{"compound": "Pt₂Si", "space_group": "#157", "system": "point defect Ca_{Pt} (4-fold site), 1 in 18", "method": "HSE06", "substitution energy E_sub [eV]": 1.17}
{"compound": "SrCa₆Mg₂", "space_group": "#123", "system": "point defect La_{Ca} (site 2 of 3), 1 in 24", "method": "r2SCAN+SOC", "remark": "doubtful: it includes the strain energy of another functional's geometry", "substitution energy E_sub [eV]": 0.30}
{"compound": "Fe₃Al₂Si₃", "space_group": "#2", "system": "point defect Hg_{Al} (15-fold site), 1 in 8", "method": "PET-MAD-S 1.6 (machine-learned potential)", "substitution energy E_sub [eV]": 2.30}
{"compound": "MgAu2Ga", "space_group": "P63/mmc", "system": "Al substituting for Ga, 1 in 8", "method": "r²SCAN", "substitution energy E_sub [eV]": -0.41}
{"compound": "Ga₅Al₃N₆As₂", "space_group": "#156", "system": "point defect S_{As} (next to 4 Ga), 1 in 6", "method": "PET-OMat-S (machine-learned potential)", "substitution energy E_sub [eV]": -1.77}
{"compound": "Hf4TaSe10", "space_group": "P-1", "system": "Ti substituting for Hf (site 1 of 2), 1 in 8", "method": "SCAN+rVV10", "remark": "doubtful: it includes the strain energy of another functional's geometry", "substitution energy E_sub [eV]": 0.61}
{"compound": "FeGa", "space_group": "#166", "system": "point defect Mg_{Fe} (site 1 of 3), 1 in 13", "method": "PBEsol", "substitution energy E_sub [eV]": 1.56}
{"compound": "Ba₂TaRuO₆", "space_group": "#225", "system": "point defect Sb_{Ta}, 1 in 4", "method": "r²SCAN", "remark": "doubtful", "substitution energy E_sub [eV]": 6.59}